Relaxed structures from a DFT study of CoCp(CO)2 adsorbed on a free monolayer of MoS2, with one top S in 16 missing

They can include metastable forms and reference structures, such as a clean host or a free molecule. Learned potentials proposed many of the starting structures, and made any amorphous part.

A slab (C7CoH5Mo16O2S31), relaxed in r2SCAN+rVV10 with the first atom held:
62
Lattice="12.6927 0 0 -6.3464 10.9922 0 0 0 24" pbc="T T F"
S 1.587 0.916 5.052
S 11.068 0.92 5.047
S 3.156 9.198 5.045
S 6.326 9.177 4.997
S 4.747 0.935 5.106
S 7.91 0.934 5.107
S -0.019 3.679 5.077
S 3.166 3.674 5.094
S 6.329 3.674 5.106
S 9.489 3.674 5.094
S -1.608 6.429 5.078
S 1.568 6.428 5.076
S 4.765 6.42 5.051
S 7.893 6.422 5.053
S -3.198 9.198 5.052
S -0.02 9.188 5.092
Mo -0.018 1.816 6.602
Mo 3.151 1.837 6.648
Mo 9.507 1.837 6.65
Mo -1.611 4.593 6.635
Mo 1.573 4.593 6.635
Mo 4.749 4.605 6.648
Mo 7.907 4.607 6.649
Mo -0.019 7.35 6.635
Mo -3.22 7.36 6.609
Mo 3.182 7.36 6.601
Mo 6.329 7.4 6.566
Mo -4.827 10.063 6.566
Mo -1.619 10.093 6.647
Mo 1.58 10.091 6.647
Mo 4.783 10.067 6.56
Mo 6.329 1.847 6.667
S 1.52 0.859 8.162
S 4.73 0.924 8.214
S 7.927 0.922 8.217
S 11.137 0.855 8.158
S -0.02 3.655 8.173
S 3.15 3.683 8.2
S 6.329 3.693 8.215
S 9.505 3.684 8.201
S -1.624 6.439 8.175
S 1.589 6.442 8.173
S 4.78 6.507 8.162
S 7.874 6.507 8.165
S -3.281 9.172 8.164
S -0.021 9.171 8.199
S 3.245 9.171 8.155
H 6.038 9.287 9.674
C 5.857 9.425 10.729
H 0.323 0.469 11.125
O 9.63 2.022 11.249
H 4.769 7.569 11.309
O 1.486 9.26 11.318
C 9.976 0.932 11.371
C 2.553 9.679 11.416
C 6.189 10.569 11.498
C 5.189 8.521 11.596
Co 4.147 10.298 11.575
C 5.178 9.077 12.924
C 5.793 10.339 12.864
H 12.261 0.041 13.679
H 4.739 8.619 13.796

A slab (C7CoH5Mo16O2S31), relaxed in r2SCAN+rVV10 with the first atom held:
62
Lattice="12.6927 0 0 -6.3464 10.9922 0 0 0 24" pbc="T T F"
S 1.587 0.916 5.052
S 6.327 9.174 5.004
S 4.744 0.931 5.114
S 7.907 0.932 5.113
S 11.067 0.913 5.057
S -0.02 3.678 5.082
S 3.165 3.672 5.1
S 6.326 3.671 5.113
S 9.488 3.672 5.1
S -1.607 6.426 5.083
S 1.569 6.428 5.085
S 4.762 6.42 5.06
S 7.889 6.418 5.059
S -3.195 9.196 5.053
S -0.02 9.186 5.1
S 3.159 9.195 5.059
Mo -0.02 1.814 6.607
Mo -1.611 4.591 6.641
Mo 1.572 4.591 6.641
Mo -0.02 7.348 6.642
Mo -3.222 7.357 6.609
Mo 3.181 7.358 6.616
Mo 6.325 7.398 6.574
Mo -4.823 10.065 6.567
Mo 4.788 10.061 6.572
Mo 3.147 1.835 6.655
Mo 6.325 1.845 6.674
Mo 9.504 1.835 6.654
Mo 4.747 4.605 6.655
Mo 7.906 4.602 6.655
Mo -1.62 10.089 6.656
Mo 1.579 10.09 6.654
S 1.518 0.855 8.163
S 4.726 0.921 8.224
S 7.924 0.922 8.221
S 11.135 0.857 8.167
S -0.019 3.652 8.178
S 3.149 3.682 8.206
S 6.325 3.691 8.221
S 9.504 3.68 8.207
S -1.628 6.439 8.18
S 1.586 6.437 8.181
S 4.78 6.505 8.172
S 7.874 6.504 8.169
S -3.286 9.169 8.164
S -0.018 9.168 8.207
S 3.242 9.17 8.171
H 6.497 9.474 9.687
C 6.708 9.555 10.743
H 7.809 7.67 11.187
H 12.256 0.575 11.275
O 2.929 2.118 11.272
O -1.578 9.384 11.31
C 2.593 1.025 11.39
C -2.65 9.787 11.415
C 7.398 8.605 11.537
Co -4.252 10.385 11.587
C 6.399 10.655 11.585
C -5.243 9.088 12.894
C -5.861 10.35 12.924
H -4.778 8.582 13.724
H 0.386 0.003 13.781

A slab (C7CoH5Mo16O2S31), relaxed in r2SCAN+rVV10 with the first atom held:
62
Lattice="12.6927 0 0 -6.3464 10.9922 0 0 0 24" pbc="T T F"
S 1.587 0.916 5.052
S 6.332 9.174 5.002
S 4.751 0.932 5.109
S 7.914 0.932 5.111
S 11.076 0.915 5.057
S -0.015 3.675 5.088
S 3.169 3.674 5.098
S 6.333 3.673 5.112
S 9.496 3.673 5.101
S -1.602 6.425 5.089
S 1.573 6.426 5.087
S 4.767 6.419 5.058
S 7.898 6.419 5.059
S -3.191 9.195 5.058
S -0.014 9.184 5.101
S 3.163 9.195 5.059
Mo -0.014 1.811 6.616
Mo 3.153 1.835 6.648
Mo -1.605 4.589 6.646
Mo 1.578 4.59 6.642
Mo -0.014 7.347 6.644
Mo -3.215 7.357 6.616
Mo 3.186 7.356 6.615
Mo 6.332 7.397 6.572
Mo -4.821 10.066 6.568
Mo 4.793 10.063 6.57
Mo 6.332 1.846 6.671
Mo 9.511 1.835 6.652
Mo 4.753 4.604 6.653
Mo 7.912 4.604 6.655
Mo -1.612 10.092 6.653
Mo 1.584 10.091 6.654
S 1.527 0.853 8.162
S 4.732 0.924 8.219
S 7.931 0.924 8.219
S 11.138 0.853 8.168
S -0.011 3.652 8.185
S 3.156 3.678 8.206
S 6.332 3.691 8.219
S 9.508 3.679 8.209
S -1.621 6.437 8.184
S 1.593 6.435 8.182
S 4.787 6.504 8.17
S 7.877 6.505 8.171
S -3.275 9.172 8.168
S -0.015 9.17 8.207
S 3.246 9.17 8.169
H 6.325 9.245 9.636
C 6.341 9.436 10.698
H -4.197 9.225 11.225
H 4.22 9.941 11.162
O -1.443 2.577 11.285
C -0.745 1.671 11.405
O 2.665 1.905 11.365
C 1.712 1.268 11.463
C -5.21 9.426 11.539
C 5.234 9.803 11.507
Co 0.291 0.315 11.6
C 7.067 9.715 12.888
C 5.681 9.945 12.868
H -4.977 9.777 13.746
H 5.064 10.217 13.709

A slab (C7CoH5Mo16O2S31), relaxed in r2SCAN+rVV10 with the first atom held:
62
Lattice="12.6927 0 0 -6.3464 10.9922 0 0 0 24" pbc="T T F"
S 1.587 0.916 5.052
S 4.764 6.423 5.048
S 3.162 9.198 5.05
S 6.33 9.177 4.998
S 4.748 0.935 5.105
S 7.912 0.936 5.104
S 11.073 0.919 5.052
S -0.016 3.68 5.081
S 3.166 3.674 5.092
S 6.331 3.676 5.104
S 9.494 3.676 5.096
S -1.603 6.431 5.083
S 1.573 6.431 5.082
S 7.897 6.422 5.054
S -3.195 9.198 5.054
S -0.018 9.187 5.094
Mo -0.015 1.818 6.609
Mo 3.151 1.837 6.647
Mo 9.508 1.838 6.648
Mo -1.607 4.595 6.639
Mo 1.577 4.594 6.637
Mo 4.75 4.607 6.644
Mo 7.909 4.607 6.649
Mo -3.216 7.361 6.612
Mo -0.015 7.351 6.64
Mo 3.187 7.362 6.611
Mo 6.328 7.398 6.564
Mo -4.824 10.066 6.567
Mo -1.615 10.094 6.648
Mo 1.581 10.093 6.645
Mo 4.789 10.065 6.564
Mo 6.33 1.849 6.665
S 1.523 0.858 8.164
S 4.732 0.927 8.213
S 7.928 0.925 8.213
S 11.137 0.86 8.162
S -0.014 3.658 8.177
S 3.154 3.683 8.2
S 6.327 3.695 8.213
S 9.506 3.683 8.202
S -1.622 6.441 8.179
S 1.595 6.439 8.18
S 4.787 6.506 8.158
S 7.874 6.506 8.164
S -3.278 9.174 8.165
S -0.017 9.175 8.202
S 3.244 9.176 8.161
H 6.136 9.14 9.672
C 5.932 9.052 10.729
H 4.446 10.669 11.105
O 4.196 5.05 11.336
H 7.137 7.278 11.334
O 1.587 8.305 11.255
C 4.277 6.193 11.439
C 2.718 8.138 11.383
C 5.045 9.856 11.488
Co 4.406 7.898 11.592
C 6.459 8.071 11.609
C 5.954 8.319 12.935
C 5.081 9.418 12.86
H 4.509 9.84 13.67
H 6.18 7.738 13.814

A slab (C7CoH5Mo16O2S31), relaxed in r2SCAN+rVV10 with the first atom held:
62
Lattice="12.6927 0 0 -6.3464 10.9922 0 0 0 24" pbc="T T F"
S 1.587 0.916 5.052
S 11.105 0.938 5.036
S 4.753 6.403 5.047
S 7.933 6.402 5.031
S 3.15 9.144 5.036
S -3.172 9.16 5.037
S 6.34 9.16 4.986
S 4.752 0.914 5.071
S 7.925 0.915 5.063
S -0.001 3.667 5.062
S 3.17 3.659 5.071
S 6.339 3.661 5.068
S 9.512 3.663 5.063
S -1.586 6.407 5.056
S 1.579 6.405 5.062
S -0.011 9.16 5.065
Mo -0.005 1.827 6.606
Mo 3.163 1.823 6.624
Mo 6.341 1.829 6.625
Mo 9.518 1.826 6.612
Mo -1.592 4.578 6.617
Mo 1.582 4.577 6.623
Mo 4.757 4.584 6.62
Mo 7.926 4.586 6.615
Mo -3.184 7.33 6.596
Mo -0.006 7.327 6.618
Mo 3.17 7.328 6.604
Mo 6.363 7.357 6.566
Mo -4.786 10.039 6.576
Mo -1.602 10.071 6.62
Mo 1.584 10.073 6.611
Mo 4.767 10.07 6.566
C 6.262 9.205 7.811
S 11.122 0.885 8.149
S 7.916 6.446 8.149
S 4.787 6.452 8.147
S 3.202 9.156 8.145
S 1.559 0.866 8.154
S 4.75 0.909 8.179
S 7.934 0.91 8.172
S -0.006 3.655 8.17
S 3.168 3.662 8.179
S 6.343 3.669 8.176
S 9.514 3.662 8.17
S -1.602 6.416 8.165
S 1.588 6.415 8.17
S -3.22 9.151 8.158
S -0.005 9.158 8.172
O 6.427 9.049 9.058
Co 5.902 9.138 10.749
C 4.489 10.148 10.808
H 6.708 6.393 10.9
H -4.089 8.271 10.973
O 3.572 10.778 11.073
C 6.669 7.298 11.487
C 7.682 8.293 11.535
C 5.562 7.753 12.244
C 7.224 9.369 12.34
H 4.624 7.238 12.381
H -4.938 10.283 12.552
C 5.909 9.038 12.78
H 5.272 9.656 13.394

A slab (C7CoH5Mo16O2S31), relaxed in r2SCAN+rVV10 with the first atom held:
62
Lattice="12.6927 0 0 -6.3464 10.9922 0 0 0 24" pbc="T T F"
S 1.587 0.916 5.052
S 11.075 0.916 5.049
S 6.331 9.175 4.999
S 4.749 0.934 5.106
S 7.912 0.933 5.105
S -0.015 3.675 5.084
S 3.167 3.675 5.096
S 6.33 3.674 5.107
S 9.494 3.675 5.093
S -1.602 6.427 5.082
S 1.573 6.426 5.085
S 4.765 6.421 5.055
S 7.896 6.421 5.054
S -3.193 9.197 5.054
S -0.015 9.186 5.097
S 3.162 9.196 5.054
Mo -0.016 1.812 6.612
Mo 3.152 1.837 6.647
Mo 9.51 1.836 6.645
Mo -1.607 4.591 6.638
Mo 1.576 4.59 6.642
Mo 7.911 4.606 6.649
Mo -0.015 7.348 6.64
Mo -3.216 7.358 6.611
Mo 3.185 7.358 6.613
Mo 6.332 7.399 6.568
Mo -4.822 10.065 6.566
Mo -1.614 10.092 6.65
Mo 1.583 10.093 6.65
Mo 4.792 10.066 6.565
Mo 6.331 1.847 6.667
Mo 4.751 4.606 6.65
S 1.526 0.855 8.163
S 4.732 0.925 8.215
S 7.931 0.926 8.215
S 11.136 0.855 8.159
S -0.019 3.653 8.181
S 3.156 3.68 8.204
S 6.332 3.692 8.214
S 9.507 3.68 8.201
S -1.622 6.437 8.178
S 1.591 6.437 8.18
S 4.786 6.506 8.167
S 7.877 6.505 8.166
S -3.275 9.171 8.164
S -0.015 9.171 8.203
S 3.246 9.173 8.165
H 6.365 9.332 9.653
C 6.376 9.541 10.712
H -4.181 10.027 11.119
O 10.104 2.044 11.348
O 1.529 2.682 11.259
H 4.231 9.367 11.29
C 11.053 1.402 11.447
C 0.822 1.783 11.385
C -5.188 9.907 11.489
Co -0.226 0.438 11.59
C 5.253 9.56 11.579
C 5.702 9.864 12.913
C -5.603 10.078 12.857
H -4.963 10.356 13.679
H 5.074 9.947 13.785

A slab (C7CoH5Mo16O2S31), relaxed in r2SCAN+rVV10 with the first atom held:
62
Lattice="12.6927 0 0 -6.3464 10.9922 0 0 0 24" pbc="T T F"
S 1.587 0.916 5.052
S 11.07 0.921 5.047
S 3.158 9.2 5.047
S 6.328 9.178 4.998
S 4.748 0.936 5.107
S 7.912 0.936 5.108
S -0.017 3.682 5.077
S 3.167 3.675 5.095
S 6.33 3.675 5.107
S 9.491 3.676 5.094
S -1.606 6.431 5.079
S 1.57 6.43 5.077
S 4.767 6.422 5.053
S 7.894 6.424 5.054
S -3.196 9.199 5.053
S -0.018 9.19 5.094
Mo -0.017 1.818 6.602
Mo 3.152 1.839 6.648
Mo 9.508 1.839 6.65
Mo -1.609 4.595 6.636
Mo 1.574 4.595 6.635
Mo 4.75 4.606 6.649
Mo 7.909 4.609 6.649
Mo -3.218 7.362 6.611
Mo -0.017 7.352 6.636
Mo 3.184 7.361 6.603
Mo 6.331 7.402 6.568
Mo -4.825 10.064 6.567
Mo -1.617 10.094 6.649
Mo 1.583 10.093 6.649
Mo 4.786 10.069 6.561
Mo 6.33 1.849 6.668
S 1.521 0.861 8.161
S 4.731 0.926 8.215
S 7.93 0.924 8.218
S 11.138 0.858 8.157
S -0.018 3.656 8.173
S 3.151 3.684 8.201
S 6.33 3.694 8.215
S 9.507 3.686 8.201
S -1.623 6.441 8.176
S 1.591 6.443 8.174
S 4.782 6.508 8.164
S 7.875 6.509 8.166
S -3.279 9.173 8.165
S -0.018 9.172 8.201
S 3.249 9.173 8.157
H 6.131 9.394 9.666
C 5.951 9.523 10.722
H 0.39 0.575 11.133
O 9.682 2.083 11.271
H 4.89 7.648 11.29
O 1.579 9.307 11.316
C 10.041 0.996 11.386
C 2.642 9.733 11.416
C 6.27 10.665 11.499
C 5.297 8.604 11.583
Co 4.231 10.367 11.577
C 5.281 9.15 12.916
C 5.879 10.42 12.864
H 12.34 0.117 13.685
H 4.851 8.678 13.784

A slab (C7CoH5Mo16O2S31), relaxed in r2SCAN+rVV10 with the first atom held:
62
Lattice="12.6927 0 0 -6.3464 10.9922 0 0 0 24" pbc="T T F"
S 1.587 0.916 5.052
S 7.936 6.395 5.044
S -3.16 9.144 5.04
S 3.153 9.138 5.043
S 6.341 9.148 4.995
S 4.759 0.907 5.074
S 7.931 0.908 5.072
S 11.109 0.922 5.051
S 0.001 3.658 5.07
S 3.174 3.654 5.075
S 6.345 3.655 5.076
S 9.518 3.653 5.074
S -1.582 6.399 5.067
S 1.581 6.397 5.067
S 4.758 6.396 5.05
S -0.004 9.153 5.072
Mo 0.003 1.82 6.615
Mo 3.169 1.817 6.625
Mo 6.346 1.823 6.631
Mo 9.522 1.817 6.623
Mo -1.587 4.57 6.627
Mo 1.587 4.569 6.629
Mo 4.76 4.577 6.626
Mo 7.932 4.577 6.624
Mo -3.175 7.327 6.607
Mo -0.001 7.319 6.625
Mo 3.171 7.324 6.609
Mo 6.356 7.346 6.577
Mo -4.776 10.037 6.572
Mo 4.77 10.048 6.58
Mo -1.597 10.065 6.624
Mo 1.59 10.066 6.621
C 6.309 9.255 7.833
S 1.572 0.862 8.16
S 4.753 0.903 8.182
S 7.937 0.903 8.182
S 11.126 0.873 8.159
S 0 3.647 8.179
S 3.173 3.653 8.183
S 6.347 3.663 8.184
S 9.519 3.653 8.181
S -1.595 6.409 8.175
S 1.592 6.407 8.176
S 4.781 6.445 8.152
S 7.92 6.439 8.155
S -3.216 9.15 8.166
S 3.205 9.145 8.159
S -0.003 9.152 8.179
O 6.458 9.083 9.076
H 6.336 6.187 10.779
Co 5.767 9.009 10.759
C 4.412 10.104 10.846
H -4.316 7.896 11.017
O 3.53 10.778 11.121
C 6.349 7.057 11.416
C 7.443 7.964 11.555
C 5.269 7.546 12.176
H 4.289 7.105 12.259
C 7.059 9.011 12.424
H -5.035 9.86 12.713
C 5.702 8.773 12.79
H 5.101 9.401 13.43
